{"compound": "bare Ru(0001) versus hydroxylated monoclinic ZrO2(-111), with 4.5 bridging OH per nm²", "system": "initial uptake of bis(ethylcyclopentadienyl)ruthenium after the inhibitor acetic acid (100 Pa; a layer with a one-molecule gap in each cell wherever it stays), precursor at 10 Pa", "method": "transition-state theory on rev-vdW-DF2//r²SCAN+rVV10 (no better than guessing on published processes)", "remark": "this method missed its lab check on sticking probabilities; first steps on ideal surfaces, not a film's selectivity; this approach missed its lab check on selectivity; uptake on Ru(0001) is rough; uptake on ZrO2 may be too low", "log10 of the uptake rate on Ru(0001) over that on ZrO2 (150 °C)": 19.2, "log10 of the uptake rate on Ru(0001) over that on ZrO2 (250 °C)": 15.5, "log10 of the uptake rate on Ru(0001) over that on ZrO2 (350 °C)": 13.1}